First-principles data

At the PBEsol on HSE06 geometries level, Na_Al in aluminium nitride (charge 0, spin 1, about Cs symmetry, nucleus: Al with 4 N at 1.87 to 1.88 Å, 1.88 Å from the atom with the most spin, mean of 2 alike) (remark: the isotropic part lacks core polarization) shows an isotropic component of the aluminum-27 hyperfine interaction of -10.9 MHz and an axial part b of the aluminum-27 hyperfine interaction (A∥ = A_iso + 2b) of 0.35 MHz.
According to DFT (PBEsol), the band of the N-H stretch of hydrogen-bonded NH2 bonded to Ga (one mode per cell) at the reacting site after the step N-H* + SiMe3(NMe2) → N-SiMe3* + HNMe2 on (10-10) face of GaN whose topmost Ga atoms each carry one NH2 and whose topmost N atoms each carry one H (1.0 nm² cell) (remark: another conformer than in r2SCAN+rVV10; the product may have lower forms) has a mean bond distance of the stretching bonds of 1.034 angstrom.
According to PBE0-D3(BJ)/SMD//B3LYP-D4 with no outer waters and a literature proton hydration energy, the ionization equilibrium [Te(HPO4)(OH)5]⁻ ⇌ H⁺ + [Te(PO4)(OH)5]²⁻ in water (ligand, in any protonation state: phosphate) (remark: the same calculation in ωB97M-V/SMD missed its lab check; the method's mean absolute error on like measurements is 4.1 log units) has a pKa (25 °C) of 8.9.
At the LAK on r2SCAN geometries level, an O atom (bonded to 1 In and 2 Ga; 2.56 Å from the defect) at an O vacancy holding one H (charge +1; as H on metal; the missing O was bonded to 2 In and 1 Ga; nearest metals Ga at 1.9 Å, In at 1.9 Å, In at 2.5 Å, Ga at 2.9 Å and Zn at 3.0 Å) in amorphous indium gallium zinc oxide with an atomic ratio of In:Ga:Zn = 2:3:1 (remark: such values missed their lab check; a learned potential made the glass) shows a ¹⁷O C_Q of 5.74 MHz.